ωB97M-V//r²SCAN+rVV10 gives SiH(NMe2)3 adsorbed on α-cristobalite SiO2(101) with 4.9 single silanols per nm² (undissociated, 0.61 molecules/nm²) (remark: the same calculation in r2SCAN+rVV10 missed its lab check) an E_ads (negative for stable adsorption) of -0.96 eV.